{"compound": "trigonal ordered Zr0.5Ti0.5S2", "space_group": "P-3m1, No. 164", "method": "SevenNet-0+D3(BJ) (machine-learned potential)", "lowest optical phonon frequency at Γ (imaginary shown as negative) [cm⁻¹]": 35.85}
{"compound": "B1 TaC", "system": "-2.4% equibiaxial strain in (001)", "method": "r2SCAN meta-GGA", "lowest optical phonon frequency at Γ (imaginary shown as negative) [cm⁻¹]": 490.1}